First-principles data

Crystal	Symmetry	Method	Elastic shear modulus [GPa]	Modulus of elasticity [GPa]
orthorhombic Ac2Ge2Te	Cmmm	r²SCAN+rVV10	20	54
WC-type molybdenum monocarbide	-	DFT (r2SCAN)	254.1	618
NaCa2Cl5	Cmcm	DFT (r2SCAN)	7	20
orthorhombic Mg2BiN	Imma	r²SCAN+rVV10	40	102
rhombohedral NaInSe2	R-3m	DFT (r2SCAN)	27	67
tetragonal AgCuHgSnTe4	I-4	r²SCAN+rVV10	16	44
rhombohedral Pb2SeS	R-3m	r²SCAN+rVV10	31.6	80
monoclinic NiAlW2O8	P2	r²SCAN+U	94	245